Crystal; Method; Remark; 200 °C forward rate constant, log10(k/s⁻¹); 300 °C forward rate constant, log10(k/s⁻¹); 400 °C forward rate constant, log10(k/s⁻¹); 300 °C reverse rate constant per site at unit coverages, log10(k/s⁻¹); log10 of the reactive sticking coefficient at 300 °C
Si2Cl6(a) → SiCl2SiCl3(a) + Cl(a) on the Si-terminated (10-12) face of NbSi2; harmonic transition-state theory on rev-vdW-DF2; this method missed its lab check on barriers; 9.2; 9.7; 10.1; -2.1; -3.2